Simulation summary

1. anatase TiO2(101) fluorinated to 10.3 F per nm², reaction Ti* + 4 F* + 2 SiI4(g) → Ti vacancy + TiF2I2(g) + 2 SiFI3(g) at a top Ti atom (originally bonded to 4 O and 2 F), cell area 1.16 nm²: RPBE//r2SCAN+rVV10 (remark: r2SCAN+rVV10 missed its lab check on which materials etch) overall reaction energy per removed atom 0.89 eV
2. zero-bias MIM junction of FE Hf0.5Zr0.5O2(001) (Pca2_1) with W(110) on both sides, t = 8 cation layers, cation-ordered, W (bcc) strained to lattice-match the film, abrupt monodomain model, P = 0 for cubic fluorite, upper interface with Sc on every outermost cation site and 1/2 V_O per site, P down (away from the upper interface): LDA on r2SCAN+rVV10 geometries (remark: not checked against measurements) change in the top electron barrier on going from the stoichiometric to the off-stoichiometric interface 0.77 eV
3. a single C adatom on monolayer 1T-PtSe2: rev-vdW-DF2 (remark: not checked against measurements; the adatom is metastable, as it's lower once it enters or rearranges the surface) energy of adsorption from the free atom (negative for stable adsorption) -3.612 eV
4. α-cristobalite SiO2(101) with 4.9 single silanols per nm², etch step (*O)3SiF + HF(g) + HF(g) → (*O)2SiF2 + *OH + HF(g) (HF breaking the Si-O back bond, with a second HF as the proton's relay), 1.63 nm² cell: RPBE//r2SCAN+rVV10 (remark: not checked against measurements; a better way to the gas may need less) product desorption energy 0.11 eV
5. vacuum-separated ZrO2 (-111) slab containing 6 cation layers and constructed from the monoclinic structure (space group P21/c), 1 Zr of the outermost cation layer replaced by Zn, with 1 O vacancy, per 44 Å² cell, no adsorbates: LDA on r2SCAN+rVV10 geometries (remark: not checked against measurements) solution energy, taking up wurtzite ZnO and giving off monoclinic ZrO2 0.418 eV per Zn, doping-induced shift of the dopant-side vacuum level relative to the far-side vacuum level 0.08 eV
6. α-quartz GeO2 [P3_121], (Al_Ge + N_O) complex, defect charge +1, C1 point symmetry: HSE06 at r2SCAN's lattice nitrogen–oxygen bond distance in the defect center 1.320 angstrom
7. sinoite (Si2N2O), (Al_Si + Al_Si) complex, charge +1, spin 3/2, about C1 symmetry, nucleus: Si with 1 O at 1.61 Å and 3 N at 1.70 to 1.77 Å, 3.51 Å from the atom with the most spin: PBEsol on HSE06 geometries (remark: not a gapped ground state in this method; the isotropic part lacks core polarization) ²⁹Si isotropic hyperfine coupling constant 5.54 MHz, silicon-29 dipolar hyperfine coupling constant (A∥ − A_iso)/2 -0.10 MHz
8. H interstitial in amorphous In-W-Zn-O (In:W:Zn = 3:1:2): r²SCAN (remark: a learned potential made the glass; not checked against measurements) standard deviation across sites of the energy of a hydroxyl next to two trapped electrons relative to the hydride in charge state -1 0.39 eV
9. one Sc atom on free-standing monolayer 1H-MoSe2 with two neighbouring empty Se columns: HSE06+rVV10 on r2SCAN+rVV10 geometries (remark: not checked against measurements; a trap on the path costs more to leave; assumes that the spin changes freely; leaving the opening costs more) Eb for penetration through the sheet, from the landing site 0.66 eV
10. H interstitial near the amorphous La2O3/amorphous SiO2 interface, 3.1 Å deep in the a-La2O3 layer measured from interface 1, with bonds to 1 La and 1 O when charged +1, and to 3 La when charged -1: r²SCAN (remark: one site in one model; shallow levels aren't counted) preferred charge state for a Fermi level at the valence band top of amorphous La2O3 1 e, thermodynamically stable charge state for EF at the a-La2O3 CBM -1 e
11. an extra Ga atom in amorphous Ta2O5, charge +1, Fermi level at mid-gap, mean over cells' lowest sites: PBEsol on r2SCAN geometries (remark: not checked against measurements; a learned potential made the glass) solution energy relative to bulk Ga -0.50 eV, solution energy referenced to the isolated Ga atom -3.56 eV
12. ordered Hf0.5Zr0.5O2 [Pc], (Y_Zr + H_i) complex, net spin moment: 1 μB for charge -1, 0 μB for charge -2, metastable defect configuration for charge -1: HISS (remark: one charge is never the lowest (negative U); this method missed its lab check) trap level Et − Ev (-1/-2) 2.97 eV, trap depth Ec − Et (-1/-2) 3.52 eV
13. Zn2SnO4 (P4122) with a 3.12% In fraction on the Zn sublattice (7.7×10²⁰ cm⁻³), neutral dopant in a periodic supercell, site coordinated by 6 O, undoped r2SCAN lattice parameters, site symmetry 2, without SOC: r²SCAN (remark: not checked against measurements; another form is close in energy, and other methods may prefer it) number of conduction electrons per impurity atom 1
14. 4H-SiC, (Ga_Si + H_i) complex, 4H polytype, charge -1, spin 1/2, on the quasi-cubic site of Si, about Cs symmetry, nucleus: Si with 4 C at 1.87 to 1.91 Å and 1 H at 1.95 Å, 1.95 Å from the atom with the most spin, mean of 2 alike: HSE (remark: this charge is never the stable one) net unpaired spin inside the atomic Voronoi polyhedron 0.014 electrons, l = 0 projected spin population in the atom's PAW sphere 0.004 electrons, net p-electron spin within the atom's projector augmented-wave sphere -0.005 electrons, atomic d spin population ρd (PAW sphere) 0.013 electrons
15. clean monoclinic HfO2(-111), reaction SiH3(NSi2H6) → SiH3* + NSi2H6* (dissociative adsorption), simulation cell of area 1.31 nm²: r2SCAN+rVV10 vacuum-aligned highest occupied eigenvalue of the initial slab -6.86 eV, E_LUMO − E_vac of the slab before reaction -2.34 eV, out-of-plane dipole moment change per cell from the starting surface to the transition state (outward positive) -0.25 e Å
16. amorphous InZnO_x (In/Zn = 2/1), O atom (bonded to 2 In and 1 Zn; 2.90 Å from the defect) at interstitial H (charge -1; as H on metal; nearest metals In at 1.7 Å, Zn at 1.8 Å, In at 2.1 Å, In at 3.3 Å and In at 3.4 Å): r²SCAN (remark: not checked against measurements; a learned potential made the glass; usually not the lowest form at this charge; without the cell's charged background, about 0.2 eV higher per unit of positive charge; with the core hole its sign may differ) O 1s XPS binding energy shift (initial-state approximation) referenced to the mean of all O sites in the defect-free film 0.18 eV, initial-state O 1s core-level shift (CLS) from the same atom's binding energy in the pristine structure 0.11 eV
17. OH-terminated m-ZrO2(-111) (4.5 bridging OH nm⁻²), Si atom (bonded to 4 O, and to O of the surface) of intact adsorbed Si(OEt)4, adsorption density 0.75 nm⁻²: HSE06 ΔSCF on r2SCAN+rVV10 geometries (remark: not checked against measurements; a bond of the surface opens) core-level Si 2p3/2 binding-energy shift (relative to Si bonded to 4 O in gaseous Si(OEt)4) 0.18 eV
18. Al [Fm-3m], S trapped at a vacancy, vacancies in equilibrium, under 1 bar each of H2S and H2, if no compound forms: r²SCAN (remark: not checked against measurements) log₁₀ ceq (dissolved S atoms per host atom, T = 100 °C) -14.1, log₁₀ ceq (dissolved S atoms per host atom, T = 400 °C) -8.2, log₁₀ ceq (dissolved S atoms per host atom, T = 800 °C) -5.3
19. polar orthorhombic (Pca21) ZrO2 with Se on 3.12% of the anion sites, stress-free, Zr32O62Se2 cell, single domain, axis 1 the long one and 3 along the polarization as counted from fluorite: GGA-PBEsol (remark: not checked against measurements) d33 piezoelectric coefficient -3.5 pm/V, d31 piezoelectric coefficient 1.1 pm/V, d32 piezoelectric coefficient -7.3 pm/V, d15 piezoelectric coefficient -3.1 pm/V, d24 piezoelectric coefficient 13.9 pm/V, substrate-clamped piezoelectric response d33,f along c -5.80 pm/V
20. H-transfer step from adsorbed CHCHCC(O)CH2CH2CC to the Ir(100) surface, CHCHCC(O)CH2CH2CC* → CCHCC(O)CH2CH2CC* + H*: rev-vdW-DF2 (remark: this method missed its lab check) activation energy from the adsorbed reactant 1.18 eV
21. OsAl [Pm-3m], V_Os–I complex, I coordinated by 8 Al and 6 Os, vacancy formation energy included, I from HI releasing H2, removed Os referenced to elemental Os: PBEsol on rescaled r2SCAN geometries (remark: not checked against measurements) heat of solution without zero-point correction 3.89 eV, solution energy E_sol with r²SCAN ZPE 3.90 eV
22. amorphous In-Ga-Zn oxide (In:Ga:Zn = 3:2:1), O atom (bonded to 3 In and 1 Ga at 1.93 to 2.27 Å), defect-free, quenched sample 4: LAK on r2SCAN geometries (remark: such values missed their lab check; a learned potential made the glass) ¹⁷O QCC (C_Q) 1.24 MHz
23. Ru [Fm-3m], under isotropic tensile stress: RPBE negative pressure −P at an average linear strain of 0.8% 6.53 GPa, negative pressure −P at an average linear strain of 2% 14.9 GPa
24. N diffusion along the coincidence interface of Rh(111) with TiN(001), 16:11 heterointerface supercell, azimuthal angle 4.3°, misfit strain of 2.4% and -0.8% accommodated in TiN: RPBE (remark: the same calculation in r2SCAN missed its lab check; an idealized interface) Em of interstitial N along [-101] 1.10 eV, Em of interstitial N along [1-21] 1.10 eV